The (10-10) surface of CsSnBi (space group P63mc) (7.9 Å film) was studied in optB86b-vdW, where its vacuum work function equals 3.30 eV.